First-principles data

compound  symmetry  functional  average DOS within approximately ±0.4 eV of the Fermi level [states/eV per atom]  DOS spin polarization near E$_F$ [%]  largest local spin magnetic moment μ$_{spin}$ [Bohr magnetons]
tetragonal PtCoFe$_2$  I4/mmm, no. 139  DFT-PBEsol  1.187  -23.34  2.631